Simulation summary

When an interstitial C atom in zinc-blende aluminium arsenide (F-43m) (at the energy minimum of the migration path) is calculated with DFT-r2SCAN (remark: a rival form or path lies close; not checked against measurements), the P_min (q = -2, E_F at VBM), lowest principal value of the elastic dipole tensor P_ij (P > 0 for expansion) is -6.6 eV, the intermediate principal component of the defect elastic dipole in charge state -2, Fermi energy at the valence-band maximum, positive for a defect that expands the host is -2.4 eV and the largest principal value of the elastic dipole tensor in charge state -2 with the Fermi level at the VBM (positive for lattice expansion) is 14.9 eV.

When an O atom (neighbours Ga at 1.83 Å (which has 4 O), Ga at 1.97 Å (5 O), In at 2.07 Å (4 O); 2.43 Å from the defect) at an O vacancy holding one H (charge +1; as H on metal; the missing O was bonded to 1 In and 2 Ga; nearest metals Ga at 1.7 Å, In at 2.2 Å, Ga at 2.8 Å, Ga at 3.0 Å and Ga at 3.3 Å) in indium gallium oxide (amorphous, 1 In per 5 Ga) is calculated with LAK ΔSCF on r2SCAN geometries (remark: not checked against measurements; a learned potential made the glass; includes a lasting rearrangement of the glass; without the cell's charged background, about 0.2 eV higher per unit of positive charge), the O 1s binding energy relative to the average for oxygen in the defect-free film is 0.46 eV.

When an O atom (neighbours In at 2.16 Å (which has 5 O), In at 2.21 Å (6 O), In at 2.27 Å (6 O), In at 2.29 Å (6 O)) in indium zinc oxide (amorphous, 5 In per 1 Zn) (sample 4, generated by quenching, no defect introduced, smeared by 1 eV, energy axis anchored to the peak position measured for ZnO) is calculated with r2SCAN with a full core hole (remark: not checked against measurements; a learned potential made the glass), the O K-edge absorption cross section at the 1st of 3 peaks is 1.11 Mb, the X-ray absorption cross-section σ at the 2nd of 3 O K-edge peaks is 0.74 Mb and the photoabsorption cross-section σ at the 3rd of 3 O K-edge peaks is 0.36 Mb.

When an ordered monolayer of the alcohol C4H10O (R-OH → RO* + ½ H2, R = butyl) on bare (111)-oriented nickel surface (3.85 molecules per square nanometre, with 1 in the computational cell) is calculated with BEEF-vdW on rev-vdW-DF2 geometries (remark: not checked against measurements; uncertain by about 0.2 μB), the ΔM_spin of the FM slab upon adsorption is 0.2 μB per molecule.

We ran r2SCAN+rVV10 on rev-vdW-DF2 geometries on an ordered monolayer of the thiol C11H22S (R-SH → RS* + ½ H2, R = undec-10-enyl) on bare (111)-oriented iridium surface (4.49 molecules per square nanometre, with 2 in the computational cell) (remark: not checked against measurements) and found that its bare-surface work function Φ_0 is 5.64 eV.

We ran optB88-vdW on rev-vdW-DF2 geometries on an ordered monolayer of the phosphonic acid C10H6F17O3P (R-PO(OH)2 → RPO3H* + ½ H2, R = 1H,1H,2H,2H-perfluorodecyl) on bare NiAl(110) surface (2.89 molecules per square nanometre, with 1 in the computational cell) (remark: not checked against measurements) and found that its energy change per molecule on reaction of the gas with the uncoated surface (negative if energy is released) is -3.58 eV.

When the band of the O-H stretch of weakly hydrogen-bonded OH bonded to Si (one mode per cell) at the reacting site after the step O-HfI3* + H → O-HfI2* + HI (earlier: HfI4 binds at O-H and loses I as HI) on α-cristobalite SiO2(101) slab bearing 4.9 single silanols (≡Si-OH) per square nanometer of surface (1.6 nm² per periodic cell) is calculated with rev-vdW-DF2 (remark: not checked against measurements; the product may have lower forms), the infrared intensity per cell for polarization perpendicular to the surface is 160 km/mol.

We ran HSE06 on r2SCAN geometries on a Ga atom (bonded to 5 O at 1.87 to 2.14 Å) in indium gallium oxide (amorphous, 2 In per 1 Ga) (no defects, quench #8) (remark: such values missed their lab check; a learned potential made the glass) and found that its C_Q(⁷¹Ga) is 16.0 MHz.

When an H atom (neighbours Zn at 1.75 Å (which has 3 O), In at 1.88 Å (4 O); nearest O at 2.65 and 2.68 Å) at an O vacancy holding one H (charge 0; as H on metal; the missing O was bonded to 2 In and 1 Zn; nearest metals In at 2.0 Å, Zn at 2.1 Å, In at 2.6 Å, Ga at 3.2 Å and Ga at 3.3 Å) in amorphous InGaZnO4 quenched at 270 K/ps is calculated with HSE06 on r2SCAN geometries (remark: a learned potential made the glass; it may ionize in a larger cell; this form is never the stable one in HSE06), the atomic s spin population ρ_s in the PAW sphere is 0.003 electrons.

We ran RPBE on rescaled r2SCAN geometries on the V_Si–Ar complex in ruthenium monosilicide (Pm-3m) (Ar coordinated by 8 Ru and 6 Si, vacancy formation energy included, Ar referenced to Ar gas and removed Si to elemental Si) (remark: not checked against measurements) and found that its solution energy without ZPE correction is 7.57 eV and its ZPE-corrected solution energy (ZPE from r2SCAN) is 7.62 eV.

When the reaction SiBr2* → SiBr* + Br* on Si-terminated Mo5Si3(110) is calculated with rev-vdW-DF2 (remark: not checked against measurements), the ΔE_rxn (species adsorbed separately) is -0.48 eV.

When a near-interface V_Si in the HfO2/SiO2/Si(110) gate stack (0.6 Å into the Si from interface 4, the lower (110) face of Si against SiO2, at a site bonded to 1 O + 3 Si) is calculated with DFT-HSE06 (remark: one site in one model; one charge is only metastable; the defect moves or rebonds away from this site; includes a wider rearrangement of the stack; not converged with the cell's size; this method missed its lab check; includes rebonding), the total mass-weighted displacement, +1/0 is 21.8 amu^½ Å.

We ran r2SCAN ΔSCF on r2SCAN+rVV10 geometries on an O atom (in O3Ru; bonded to Ru, and to 2 Si of the surface) of reacted RuO4 (split into O2Ru (on Ge and Si), O (on Ge and Si) and O (on Si)) on Cl/Si0.5Ge0.5(100)-(2×1) with two Cl per dimer, one on each atom (θ = 0.82 nm⁻²) (remark: its lab check passed, but had no case like this; one random arrangement of the alloy; other products may be lower) and found that its E_B(O 1s) (adsorbate-free surface E_vac = 0, calibrated to one experimental line) is 537.96 eV.

When the gas-phase dissociation SeCl(OSiMe3)⁻ → SeCl + OSiMe3⁻ is calculated with ωB97M-V//ωB97X-D3(BJ) (remark: not checked against measurements), the 0 K dissociation energy is 1.74 eV.

When Sc replacing Ge in Ge4Se3S (P-1) (ordered alloy, Wyckoff position 2i with 1 S and 2 Se neighbors at an average distance of 2.53 Å) is calculated with DFT-HSE06, the nearest-neighbour Sc–S distance, charge state +1 is 2.50 angstrom, the off-centre displacement of the Sc atom at charge +1 is 0.32 angstrom, the nearest-neighbour Sc–S distance, charge state 0 is 2.54 angstrom and the off-centre displacement of the Sc atom at charge 0 is 0.38 angstrom.

When the P–N complex (P_Si–N_O) in zircon (ZrSiO4) (charge -2, Cs symmetry, local vibrational mode: the highest of 3, mainly a stretch of P-N) is calculated with DFT-r2SCAN (remark: its lab check passed, but had no case like this; may lie within the host's longitudinal optical band), the harmonic vibrational frequency is 1157 1/cm and the harmonic vibrational frequency with the defect's ¹⁴N replaced by ¹⁵N is 1136 1/cm.

When the reaction Ti(NMe2)4 → Ti(NMe2)3* + NMe2* (dissociative adsorption) on bare Co(0001) facet (in-plane supercell area 0.84 nm²) is calculated with rev-vdW-DF2//r2SCAN+rVV10 (remark: r2SCAN+rVV10 missed its lab check on barriers; crowded by its periodic images), the activation energy with respect to the adsorbed reactant is 0.47 eV, the apparent activation energy (TS relative to the separated reactants) is -1.30 eV, the barrier for the reverse reaction is 0.38 eV and the overall reaction barrier, maximum energy rise from any state to a subsequent state is 0.47 eV.

When an In atom (bonded to 5 O; 2.46 Å from the defect) at two interstitial H from a split H2 (charge 0; as one H on metal and a hydroxyl; the metals nearest to either H are In at 1.9 Å, In at 2.0 Å, In at 2.5 Å, In at 2.6 Å and In at 2.7 Å) in amorphous mixed oxide of indium, gallium and zinc in the atomic proportions 10:1:1 is calculated with DFT-r2SCAN (remark: such values missed their lab check, which had only other elements; a learned potential made the glass; the sign means little, as η is near 1), the indium-115 quadrupolar coupling C_Q is 195 MHz and the quadrupolar asymmetry is 0.96.

We ran DFT-HSE06 on the Si vacancy near the interface of a SiO2 layer on 4H-SiC(1-100) (4H-SiC region, 5.5 Å from interface no. 1, 4 C in the site's first coordination shell) (remark: one site in one model) and found that its net spin moment of the cell at charge -3 is 1 Bohr magnetons, its d_min(C–C) across the vacancy, q = -3 is 3.27 angstrom and its maximum on-site spin moment from Hirshfeld partitioning, on C, charge state -3 is 0.55 Bohr magnetons.

When interstitial Cu in α-MoO3 (Pnma) is calculated with DFT-HSE06 (remark: a lower state may be missing; a less sure level; less sure for a partly filled d or f shell; a charge may not be stable; the host's gap is unsure; this method missed its lab check), the trap level E_t − E_v (3+/2+) is 0.22 eV and the trap depth E_c − E_t (3+/2+) is 3.30 eV.

We ran optB88-vdW//rev-vdW-DF2 on Al(CH3)2Cl on Al/Ir-terminated IrAl(110) in the presence of preadsorbed fluorine (9.8 × 10¹⁴ atoms/cm²) (slab cell with a surface area of 1.02 nm²) (remark: the same calculation in rev-vdW-DF2 missed its lab check on clean surfaces; the surface itself rearranges; the layer rearranges into a higher form than its reference, and a lower one may exist; an adsorbed state may be short-lived; it may split as it lands; the layer has a lower arrangement that the search missed; the search may have missed a lower arrangement of the layer; may include a further rebuilding of the surface) and found that its E_ad (negative = bound) is -2.43 eV and its change in adsorption energy relative to the clean surface (positive = weaker binding) is -0.56 eV.

When N on O's site next to Zn on In's site in bixbyite In2O3 (Ia-3) (charge +3, spin 1/2, on the In site with 6 O at a mean 2.19 Å, about C1 symmetry, nucleus: O with 1 N at 1.33 Å and 2 In at 2.29 to 2.31 Å, 1.33 Å from the atom with the most spin, mean of 2 alike) is calculated with DFT-HSE06, the p-orbital spin population in the atom's PAW sphere is 0.117 electrons.

We ran DFT-HSE06 on Pd replacing Ga in zinc-blende gallium monophosphide (total magnetic moment 2 μB for q = +1 and 3 μB for q = 0) (remark: the spin is unsure; such energies were too low in their lab check) and found that its vertical photoluminescence energy for electron capture at charge +1 is 1.99 eV, its Franck-Condon photoionization energy for electron release from charge 0 is 2.21 eV and its vertical valence-band-to-defect transition energy, initial charge +1 is 0.27 eV.

We ran DFT-r2SCAN on As on B's site in cubic BAs (F-43m) (net spin 1 μB at charge +1 and 0 μB at charge 0) (remark: such values missed their lab check) and found that its lattice relaxation energy in charge state +1, starting from the relaxed structure of charge state 0 is 0.05 eV, its dimensionless Huang–Rhys coupling constant S for the defect relaxing in charge state +1 from its charge 0 geometry is 1.6, its ħΩ (charge +1, +1/0 configuration coordinate) is 32 meV, its lattice relaxation energy in charge state 0, starting from the relaxed structure of charge state +1 is 0.05 eV, its dimensionless Huang–Rhys coupling constant S for the defect relaxing in charge state 0 from its charge +1 geometry is 1.5 and its ħΩ (charge 0, +1/0 configuration coordinate) is 31 meV.